DFT results

## interstitial H close to the interface of Al2O3 on the In-terminated (001) surface of InAs, 2.1 Å into the InAs from interface 2, the lower cation-terminated (001) face of InAs against Al2O3, bonded to 1 As at charge +1, bonded to 1 In at charge -1, Fermi level at the VBM of InAs, against H2 molecules
DFT (r2SCAN) results
remark: one site in one model; includes a wider rearrangement of the stack; a charge may be bound only by the small cell; not checked against measurements
defect formation energy in charge state 0: 1.11 eV

## Ru(EtCp)(dmpd) adsorbed on Ru(10-15) precovered with 1.2 dmpd per nm², 1.69 nm² cell, dmpd: 2,4-dimethylpentadienyl
rev-vdW-DF2 results
Bader net charge Q_ads: -0.54 e
adsorption-induced work function change: -0.52 eV
harmonic ν_max of the adsorbate: 3129 1/cm

## host-network oxygen near the interface of a-InGaZnO4 covered by a-HfO2, 5.6 Å into the amorphous HfO2 from interface 2, total charge +1, reaction: O-H → H on another O, sought towards the channel's middle
DFT (r2SCAN) results
remark: one path at one site in one model; only H's modes are counted; not checked against measurements
zero-point vibrational energy (ZPVE) correction to the forward barrier height, with H: -0.140 eV
zero-point energy contribution to the forward reaction barrier for deuterium: -0.099 eV
ZPVE correction to the reverse reaction barrier with H: -0.131 eV
change in reverse barrier height due to zero-point energy, D case: -0.093 eV
reaction ZPE change, products minus reactants, with ¹H: -0.008 eV
reaction ZPE change, products minus reactants, with D: -0.006 eV

## bixbyite indium(III) oxide, nearest-neighbor N_O–Ti_In pair, charge +1, spin 1/2, on the In site with 6 O at a mean 2.19 Å, about C1 symmetry, nucleus: Ti with 5 O at 1.90 to 2.19 Å and 1 N at 2.02 Å, part of the defect, 2.02 Å from the atom with the most spin
r²SCAN on HSE06 geometries results
remark: transition-metal guests' couplings missed their lab check; this charge is never the stable one; in a test radical the isotropic part was over 25% off the all-electron value
isotropic hyperfine parameter a for ⁴⁷Ti: 7.50 MHz
axial component of the ⁴⁷Ti hyperfine tensor, (A∥ − a_iso)/2: 0.14 MHz